DFT results

crystal; space group; theory; volume per atom [Å^3/atom]
ThRuP; Pnma; DFT-r2SCAN; 19.1
Cs6K2O; I4/mmm, no. 139; r²SCAN+rVV10; 82.6
Co3ScO6; C2/m, no. 12; DFT-r2SCAN; 9.9
ScAlGe; Cmcm, no. 63; DFT-r2SCAN; 17.9